monoclinic HfO2, Si–Sr defect pair (Si_Hf–Sr_Hf)
functional: PBE0
remark: the host may rearrange around Si_Hf–Sr_Hf(0); the host may rearrange around Sr_Hf(0)
Eb for Si_Hf (q = 0) + Sr_Hf (q = 0) ⇌ (Si_Hf-Sr_Hf) (q = 0) (energy released on pairing): 1.83 eV